DFT results

HSE06 on r2SCAN+rVV10 geometries run on unsupported 8-cation-layer ZrO2 (110) slab cleaved from the tetragonal P42/nmc phase, indexed on a 3.6 × 3.6 × 5.2 Å cell, bare (remark: this method missed its lab check; it may have no barrier to the lower form; only metastable; the k-mesh can miss a band edge) finished: ionisation potential from the bulk valence band maximum averaged over the two faces = 8.88 eV
one-shot HSE06 on r2SCAN+rVV10 orbitals and geometries run on free-standing HfO2 slab (parent phase: non-polar orthorhombic Pbcn, orientation: (111), cation layers: 3), indexed on a 4.9 × 5.7 × 5.2 Å cell, bare (remark: this method missed its lab check; it may have no barrier to the lower form; only metastable; the k-mesh can miss a band edge) finished: ionisation potential from the bulk valence band maximum averaged over the two faces = 8.58 eV
HSE06 on r2SCAN+rVV10 geometries run on isolated slab with 6 metal-atom layers built from bulk ferroelectric Pca21 Hf0.5Zr0.5O2 in the (100) orientation, polar axis c, Hf and Zr in alternate planes, with 2 H2O taken up on each face per 26 Å² cell (remark: not checked against measurements; sensitive to the arrangement of H; the k-mesh can miss a band edge) finished: ionization potential (IP) on the positive-polarization side = 6.89 eV, IP on the negative side of the polarization = 6.83 eV, E_vac − E_CBM at the positive polar face = 1.19 eV, electron affinity (EA) on the face with negative polarisation charge = 1.13 eV, calculated energy band gap (counting any surface states) = 5.7 eV
one-shot HSE06 on r2SCAN+rVV10 orbitals and geometries run on anatase TiO2 (100) (bulk I41/amd, free-standing slab, 8 cation layers), 2×1 cell, with 10 H2O taken up on each face per 72 Å² cell (remark: not checked against measurements; some molecules are loosely bound and turn easily; sensitive to the arrangement of H; the k-mesh can miss a band edge) finished: two-surface average ionization energy (IE) = 7.10 eV
one-shot HSE06 on r2SCAN+rVV10 orbitals and geometries run on a free-standing (10-10) film of 8 cation layers cut from wurtzite (P63mc) GaN, bare (remark: this method missed its lab check; the k-mesh can miss a band edge) finished: ionisation potential from the bulk valence band maximum averaged over the two faces = 6.60 eV